Task: estimate the SevenNet-l3i5 (machine-learned potential) result for CaMgAl2 (space group Fm-3m) (remark: without LO-TO splitting).
Answer: top optical phonon 272 cm-1

Task: estimate the BEEF-vdW result for BiSbSeTe$_{2}$ (space group P2/m) (+1.5% uniaxial strain along [010]) (remark: without LO-TO splitting).
Answer: top optical phonon 159 cm-1

Task: estimate the DFT (r2SCAN) result for Mg$_{2}$RuGa$_{3}$ (space group R-3m) (-2% biaxial strain in the (0001) plane) (remark: without LO-TO splitting).
Answer: top optical phonon 331 cm-1

Task: estimate the DFT-PBEsol result for MgScCu2 (space group Fm-3m) (remark: without LO-TO splitting).
Answer: top optical phonon 278 cm-1

Task: estimate the PET-OMAD-S (machine-learned potential) result for TaNbAu$_{8}$ (space group Cmmm) (remark: without LO-TO splitting).
Answer: top optical phonon 198 cm-1

Q: What does SevenNet-l3i5 (machine-learned potential) give for Ba2GeO4 (space group Ama2) (remark: without LO-TO splitting)?
A: The top optical phonon is 686 cm-1.

Task: estimate the PET-OMAD-S (machine-learned potential) result for RhCu (space group P4/nmm) (remark: without LO-TO splitting).
Answer: top optical phonon 252 cm-1

Q: What does hybrid DFT (HSE06) give for Heusler ScCu$_{2}$In (+1% biaxial strain in the (001) plane) (remark: without LO-TO splitting)?
A: The top optical phonon is 234 cm-1.